DFT results

[RPBE on r2SCAN+rVV10 geometries] a shorted capacitor of wurtzite Al0.67Sc0.33N (0001) between Ti-ended TiN(111) electrodes, 8 cation planes thick, ordered alloy with zigzag chains of the rarer cation, rock-salt TiN strained to fit the film, single domain, with 1/3 F added for each outermost cation at its top interface, at the bottom electrode (remark: the same calculation in r2SCAN+rVV10 missed its lab check; the electrode is strained by up to 5.6%; an interface reacted; a band edge is near the Fermi level in r2SCAN+rVV10, so carriers may spill into the film; includes any change in the interface's bonding): change in the electron barrier on polarization switching (pointing away from the electrode minus toward it) = -1.14 eV
[r2SCAN with semicore states] amorphous form of Ga2O3, Ga atom (bonded to 4 O at 1.84 to 1.86 Å) (the lower in coupling of 2 such), quenched sample no. 7, free of defects (remark: such values missed their lab check; a learned potential made the glass): quadrupole coupling C_Q of ⁷¹Ga = 11.7 MHz
[DD-PBE0 on HSE06 geometries] HfZrO4 (Pc), Co on Hf's site, polar orthorhombic phase, Hf and Zr in alternate (001) planes, charge -1, spin 2, about C1 symmetry, nucleus: Co with 6 O at 1.86 to 2.22 Å, part of the defect and with the most spin: net spin on the atom (in its Voronoi cell) = 3.156 electrons
[harmonic transition-state theory on optB88-vdW//rev-vdW-DF2] the reaction Rh(MeCp)(chd)* → Rh(cyclo[C(CH2)CHCHCHCH])(chd)* + H* on Rh(111) precovered with 1.3 (MeCp) per nm², 1.57 nm² cell, chd: 1,3-cyclohexadiene (remark: the same calculation in rev-vdW-DF2 missed its lab check on clean surfaces' barriers; any barrier to entering the layer is left out; may be too fast, as any rise to the separated fragments isn't counted): log10 of the reaction probability per collision from the gas (300 °C, if the layer doesn't block it) = 0.0
[RPBE//r2SCAN+rVV10] HF/α-Al2O3(1-102) adsorption system (1.6 molecules nm⁻², initially clean surface), 1.22 nm² surface cell: shift of the vacuum level from the unmodified surface (against the potential deep in the slab) = 0.57 eV
[r2SCAN on HSE06 geometries] cubic Y2O3 (Ia-3), Si–N defect pair (Si(Y)–N(O)), charge -1, spin 1/2, on the Y site with 6 O at a mean 2.28 Å, about C1 symmetry, nucleus: O with 4 Y at 2.21 to 2.30 Å, 4.17 Å from the atom with the most spin (remark: this charge is never the stable one): net spin on the atom (in its Voronoi cell) = 0.058 electrons
[r2SCAN with a full core hole] amorphous phase of InGaZnO4 (270 K/ps quench), random O atom, defect-free (remark: such values missed their lab check; a learned potential made the glass): scatter (1σ) of the centroid of the O K-edge absorption (over 64 sites) = 0.24 eV, centroid of the O K-edge absorption (over 528 to 548 eV, with 1 eV broadening, calibrated to ZnO's measured peak, mean over the 3 sites where it's bonded to 2 Ga and 1 Zn) = 538.62 eV, centroid of the O K-edge absorption (over 528 to 548 eV, with 1 eV broadening, calibrated to ZnO's measured peak, mean over the 4 sites where it's bonded to 3 Ga) = 538.73 eV, centroid of the O K-edge absorption (over 528 to 548 eV, with 1 eV broadening, calibrated to ZnO's measured peak, mean over the 8 sites where it's bonded to 2 In and 1 Ga) = 538.43 eV, centroid of the O K-edge absorption (over 528 to 548 eV, with 1 eV broadening, calibrated to ZnO's measured peak, mean over the 3 sites where it's bonded to 2 In, 1 Ga and 1 Zn) = 538.34 eV, centroid of the O K-edge absorption (over 528 to 548 eV, with 1 eV broadening, calibrated to ZnO's measured peak, mean over the 3 sites where it's bonded to 2 In and 2 Zn) = 538.34 eV
[HSE06 ΔSCF on r2SCAN geometries] amorphous indium gallium zinc oxide with an atomic ratio of In:Ga:Zn = 3:1:1, In atom (with a share of the trapped electrons; neighbours O at 2.03, 2.10 and 2.21 Å; nearest metal In at 2.71 Å; 3.85 Å from the defect) at interstitial H (charge -1; as a hydroxyl; nearest metals Zn at 2.4 Å, Zn at 2.7 Å, In at 2.7 Å, In at 2.9 Å and In at 2.9 Å) (remark: not checked against measurements; a learned potential made the glass; metals trap two of the electrons, and in HSE06 such forms are almost never as stable as charge +1; includes a lasting rearrangement of the glass; without the cell's charged background, about 0.2 eV higher per unit of positive charge): core-level In 3d binding-energy shift (relative to its element's mean in the defect-free film) = -0.29 eV
[r2SCAN+rVV10//rev-vdW-DF2] CHCHCC adsorbed on Ti5Si3(0001) exposing both Si and Ti atoms (remark: the same calculation in rev-vdW-DF2 missed its lab check; run without spin, with rev-vdW-DF2's change with spin added; the program warned about an electronic state): formation energy (against CH4(g) and H2(g)) = 4.29 eV
[LC-ωPBE-D3(BJ)/SMD//B3LYP-D4 with no outer waters] aqueous equilibrium [Ce(H2PO4)2(H2O)6]⁺ + H2PO4⁻ ⇌ [Ce(H2PO4)3(H2O)6], ligand, in any protonation state: phosphate (remark: the same calculation in ωB97M-V/SMD missed its lab check; the method's mean absolute error on like measurements is 10.4 log units): log10 of the binding constant at 25 °C = 3.5
[DFT-HSE06] alpha-quartz GeO2 (P3121), N on O's site next to N on O's site, charge -1, spin 1/2, about C1 symmetry, nucleus: Ge with 3 O at 1.74 to 1.76 Å and 1 N at 1.81 Å, 1.81 Å from the atom with the most spin (remark: this charge is never the stable one): quadrupole coupling eQVzz/h of ⁷³Ge = 25.2 MHz, field-gradient asymmetry η = 0.82, net spin on the atom (in its Voronoi cell) = 0.001 electrons, net s spin on the atom (in its PAW sphere) = -0.007 electrons, net p spin on the atom (in its PAW sphere) = -0.009 electrons, net d spin on the atom (in its PAW sphere) = 0.009 electrons
[r2SCAN on r2SCAN+rVV10 geometries] amorphous La2Hf2O7 network, reaction La-O + NH3 → La-NH2 + H-O of one molecule with one La-O bond, at one 2.43 Å bond chosen for a low-lying TS, where the attacked La has 5 O neighbors and the leaving O has 1 Hf and 2 La, at 118° and 129° to the bond (remark: the same calculation in r2SCAN+rVV10 missed its lab check on reaction energies; a learned potential made the glass; other bonds change too; the search is unsure in glasses with a metal; the attacked bond doesn't fully break): reaction energy (from the free gas and the empty glass, negative if favourable) = 0.34 eV
[transition-state theory with Eckart tunneling on r2SCAN-D4//ωB97X-D3(BJ)] homogeneous gas-phase protolytic reaction between SnHCl3 and H2 producing SnH2Cl2 and HCl (remark: the same calculation in ωB97M-V missed its lab check on rates): log10 of the rate constant in cm³ molecule⁻¹ s⁻¹ (100 °C, high-pressure limit) = -34.8, log10 of the rate constant in cm³ molecule⁻¹ s⁻¹ (200 °C, high-pressure limit) = -29.9, log10 of the rate constant in cm³ molecule⁻¹ s⁻¹ (300 °C, high-pressure limit) = -26.6, log10 of the rate constant in cm³ molecule⁻¹ s⁻¹ (400 °C, high-pressure limit) = -24.3
[optB88-vdW on rev-vdW-DF2 geometries] bare Co(0001) substrate, ordered monolayer of the phosphonic acid C11H26NO3P (R-PO(OH)2 → RPO3H* + ½ H2, R = 11-aminoundecyl), molecular coverage 4.76 nm⁻², 1 per periodic cell (remark: this kind of calculation missed its lab check; such changes were mostly too negative; noisy by about 0.05 eV): change in work function on coating = -2.10 eV
[DFT-r2SCAN] amorphous indium gallium zinc oxide with an atomic ratio of In:Ga:Zn = 2:1:3, O atom (bonded to 1 In and 3 Zn; 3.31 Å from the defect) at interstitial H (charge +1; as a hydroxyl; nearest metals Ga at 2.4 Å, In at 2.5 Å, Zn at 2.6 Å, Zn at 2.7 Å and In at 3.2 Å) (remark: not checked against measurements; a learned potential made the glass; includes a lasting rearrangement of the glass; without the cell's charged background, about 0.2 eV higher per unit of positive charge; with the core hole its sign may differ): initial-state O 1s binding-energy shift (relative to its element's mean in the defect-free film) = 0.74 eV, initial-state O 1s binding-energy shift (relative to the same atom without the defect) = 0.27 eV
[r2SCAN+rVV10] Pca2₁ ZrO2 with Sc on 12.5% and Mo on 6.25% of the cation sites, fully relaxed, single Zr26Sc4Mo2O64 SQS: mean Born effective charge of Sc = 4.10 e, mean Born effective charge of Zr = 5.40 e, mean Born effective charge of Mo = 6.29 e, mean Born effective charge of O = -2.65 e
[DFT-r2SCAN] amorphous indium gallium zinc oxide with an atomic ratio of In:Ga:Zn = 5:1:6, O atom (bonded to 2 In and 2 Zn; 3.87 Å from the defect) at interstitial H (charge -1; as a hydroxyl; nearest metals Zn at 2.5 Å, Zn at 2.6 Å, Ga at 2.6 Å, Zn at 2.7 Å and Zn at 3.0 Å) (remark: such values missed their lab check; a learned potential made the glass; it may ionize in a larger cell; metals trap two of the electrons, and in HSE06 such forms are almost never as stable as charge +1; includes a lasting rearrangement of the glass; the sign means little, as η is near 1): quadrupole coupling C_Q of ¹⁷O = -2.82 MHz, field-gradient asymmetry η = 0.97
[r2SCAN-D4//ωB97X-D3(BJ)] entrance-channel complex of the gas-phase Ru(CO)4 + HF → RuHF(CO)4 oxidative addition, 2S+1 = 1 (remark: not checked against measurements): enthalpy at 298 K relative to the separated reactants = -21.9 kJ/mol
[DD-RSH-CAM] GaAl7N8 (Cm), Mn on Al's site, an ordered alloy, on the 4b site with 4 N neighbours at a mean 1.89 Å (remark: this method missed its lab check on levels): emission width at 300 K (electron capture at charge 0) = 0.67 eV
[rev-vdW-DF2] CH3CHOH adsorbed on Ru(0001) precovered with 1.9 (MeCp) per nm², 1.59 nm² cell: shortest bond from adsorbate C to surface Ru = 2.14 Å, shortest bond from adsorbate H to surface Ru = 1.98 Å, shortest bond from adsorbate O to surface Ru = 2.25 Å, longest C-H bond length within the adsorbate = 1.16 Å, C-C bond length within the adsorbate = 1.52 Å, C-O bond length within the adsorbate = 1.49 Å
[rev-vdW-DF2] clean MgO(100) surface, ordered monolayer of the phosphonic acid C8H19O3P (R-PO(OH)2 → RPO3H* + H*, R = octyl, H* on a surface anion), molecular coverage 4.55 nm⁻², 2 per periodic cell (remark: this kind of calculation missed its lab check; such changes were mostly too negative; protons moved, so the layer isn't quite the equation's product; the molecules pull a cation off the surface, and may etch it): change in work function on coating (the step in the vacuum level, with no band bending) = 0.07 eV
[DFT-HSE06] bixbyite In2O3 (Ia-3), Hf on In's site next to interstitial F, charge +1, spin 1/2, on the In site with 6 O at a mean 2.19 Å, about C1 symmetry, nucleus: In with 6 O at 2.11 to 2.24 Å, 4.61 Å from the atom with the most spin (remark: a lower, rearranged state exists): quadrupole coupling eQVzz/h of ¹¹⁵In = 110 MHz, field-gradient asymmetry η = 0.84, net spin on the atom (in its Voronoi cell) = 0.000 electrons, net s spin on the atom (in its PAW sphere) = -0.001 electrons, net d spin on the atom (in its PAW sphere) = 0.001 electrons
[HSE06 ΔSCF on r2SCAN+rVV10 geometries] F-terminated Si(111) (one F per top-layer Si atom), B atom (in BCl2; bonded to 2 Cl, and to F of the surface) of reacted BCl3 (split into BCl2F (with F from the slab, with no bond to the surface) and Cl (on Si)), at a coverage of 0.87/nm² (remark: not checked against measurements; an idealized termination; other products may be lower): core-level B 1s binding-energy shift (relative to B bonded to 3 Cl in gaseous BCl3) = -0.09 eV
[HSE06 on r2SCAN geometries] a-InGaO (In:Ga = 3:1), In atom (with a share of the trapped electrons; neighbours O at 2.06, 2.10, 2.24 and 2.32 Å; nearest metal In at 2.66 Å; 5.21 Å from the defect) at interstitial H (charge -1; as a hydroxyl; nearest metals In at 2.5 Å, In at 2.5 Å, In at 2.8 Å, In at 3.0 Å and In at 3.3 Å) (remark: such values missed their lab check, which had only other elements; a learned potential made the glass; it may ionize in a larger cell; metals trap two of the electrons, and in HSE06 such forms are almost never as stable as charge +1; includes a lasting rearrangement of the glass): quadrupole coupling C_Q of ¹¹⁵In = 205 MHz, field-gradient asymmetry η = 0.45
[r2SCAN+rVV10//rev-vdW-DF2] CH3OH* → CH2OH* + H* on the Mo/Si-terminated (110) surface of tetragonal MoSi2 (remark: not checked against measurements): reaction energy (each species adsorbed separately) = 0.58 eV
[LC-ωPBE-D3(BJ)/SMD//B3LYP-D4] the aqueous cleavage of the Si-O bond of Si(CH3)3-OH (a cluster model of a low-k organosilicate) by water, 3 further explicit waters, in pure water, direct path with no adduct (remark: this method missed its lab check): Gibbs energy barrier at 25 °C (largest rise from the reactants or any minimum reached first) = 156.1 kJ/mol, log10 of the Eyring rate per bond in s⁻¹ (25 °C, in pure water) = -14.6
[r2SCAN+rVV10 on r2SCAN geometries] AlSb (F-43m), cleavage fracture on (111) planes, interlayer spacing 2.67 Å at the cut, Al termination on one face and Sb on the other (remark: not checked against measurements; the clean faces are a reconstruction, which may need heat to form; may depend on the slab's thickness): relaxed work of separation (both faces together, in the 1×1 cell) = 2.24 J/m²
[rev-vdW-DF2] Ir(acac)(CO)2 adsorbed on Ir(211) precovered with 7.7 NH per nm², 1.82 nm² cell, acac: acetylacetonate (remark: it may split as it lands): shortest bond from adsorbate Ir to surface Ir = 2.64 Å, shortest bond from adsorbate C to surface Ir = 2.00 Å, shortest bond from adsorbate O to surface Ir = 2.11 Å, longest C-C bond length within the adsorbate = 1.51 Å, longest C-O bond length within the adsorbate = 1.35 Å, Ir-O bond length within the adsorbate = 2.19 Å
[rev-vdW-DF2] the reaction Al(CH3)2Cl* → Al(CH3)Cl* + CH3* on Al/Co-terminated CoAl(110) precovered with 6.6 CO per nm², 0.91 nm² cell (remark: this method missed its lab check on clean surfaces' barriers; the saddle has no imaginary mode on a rigid slab; the layer rearranges into a higher form than its reference, and a lower one may exist; it binds differently on the clean surface): energy of the transition state less that on the clean surface, both relative to the gas = 0.58 eV
[DFT-r2SCAN] one added water molecule (whole or as two hydroxyls) in amorphous Ga-Zn oxide (Ga:Zn = 1:1), Fermi level at the conduction band minimum, against water vapour (remark: a learned potential made the glass; not checked against measurements, and a related check on crystals missed; without dispersion): standard deviation over sites beside voids of the formation energy (charge 0, as two hydroxyls) = 0.44 eV, standard deviation over sites beside voids of the formation energy (charge 0, as a whole molecule) = 0.21 eV
[DFT-r2SCAN] Si3Ge (P-4m2) with Mg on 6.25% of the Ge sites (7.5×10²⁰ cm⁻³), ordered alloy, periodic array of neutral dopants, at the undoped r2SCAN lattice, no spin-orbit coupling (remark: not checked against measurements; its carriers are neither clearly free nor bound): shift of the conduction band edge on doping (aligned at the host's cores) = 0.109 eV, spectral weight kept by the conduction band edge = 90 %, share of the conduction band edge on Mg = 1.1 %
[transition-state theory with Eckart tunneling on PW6B95-D3(BJ)//ωB97X-D3(BJ)] homogeneous gas-phase protolytic reaction between GeCl3OH and H2O producing GeCl2(OH)2 and HCl (remark: the same calculation in ωB97M-V missed its lab check on rates): log10 of the rate constant in cm³ molecule⁻¹ s⁻¹ (100 °C, high-pressure limit) = -24.6, log10 of the rate constant in cm³ molecule⁻¹ s⁻¹ (200 °C, high-pressure limit) = -22.4, log10 of the rate constant in cm³ molecule⁻¹ s⁻¹ (300 °C, high-pressure limit) = -21.0, log10 of the rate constant in cm³ molecule⁻¹ s⁻¹ (400 °C, high-pressure limit) = -19.9